Computed values

Within GFN1-xTB (tight binding), 14H-SiC (space group P3m1) (-1.5% biaxial strain in the (10-10) plane) is found to have a mean electron effective mass of 0.64 m_e. In experiments on unstrained SiC (α, wurtzite, P63mc), the electron mass is 0.6 m_e.
monoclinic TiSiC<sub>2</sub> (space group Cm, No. 8) (at a pressure of 6 GPa) was studied in PBE (remark: doubtful), where its mean electron effective mass equals 1.62 m_e.
Within AM05, trigonal lanthanum scandium oxide (space group P3m1, No. 156) (at a pressure of 4 GPa) is found to have a mean electron effective mass of 1.05 m_e.
Within PBE, InScO3 (space group R-3c) is found to have a mean electron effective mass of 0.34 m_e.
monoclinic CdAg<sub>4</sub>SrO<sub>4</sub> (space group C2, No. 5) was studied in PBE, where its mean electron effective mass equals 0.50 m_e.
YInAl2N4 (space group C2/m) was studied in LDA, where its mean electron effective mass equals 0.48 m_e.
Within LDA, rhombohedral TiSi<sub>2</sub>N<sub>4</sub> (space group R3m, No. 160) is found to have a mean electron effective mass of 0.77 m_e.
Within r2SCAN, SnWO5 (space group Pmc21) (+2% uniaxial strain along [001]) is found to have a mean electron effective mass of 1.48 m_e.
Within LDA, orthorhombic ZrSi<sub>2</sub>O<sub>6</sub> (space group C222, No. 21) ((100) in-plane biaxial strain of -1.5%) is found to have a mean electron effective mass of 0.55 m_e.
Within PBE, HfGeO4 (space group P-4m2) (on the lattice of HfSnO4) is found to have a mean electron effective mass of 0.15 m_e.
tetragonal BaCaO6Zr2 (space group I-42m) (lattice fixed to that of SrCaZr2O6) was studied in LDA (remark: doubtful: the result may have an error that comes from the set-up or the analysis), where its mean electron effective mass equals 1.50 m_e.
monoclinic Zn<sub>2</sub>GeSiN<sub>4</sub> (space group Pc, No. 7) was studied in PBEsol, where its mean electron effective mass equals 0.26 m_e.
Within PBE, trigonal YGa<sub>5</sub>N<sub>6</sub> (space group P3m1, No. 156) is found to have a mean electron effective mass of 0.16 m_e.
trigonal ordered Sn<sub>0.2</sub>Si<sub>0.8</sub>C (space group P3m1, No. 156) was studied in GFN1-xTB (tight binding), where its mean electron effective mass equals 0.67 m_e.
cubic SnZrBa<sub>2</sub>O<sub>6</sub> (space group Fm-3m, No. 225) (with the lattice vectors of Ba<sub>2</sub>TiSnO<sub>6</sub>) was studied in mBJ, where its mean electron effective mass equals 1.38 m_e.
α-stannous selenide (space group Pnma, No. 62) ((100) in-plane biaxial strain of +2.4%) was studied in PBEsol, where its mean electron effective mass equals 0.19 m_e.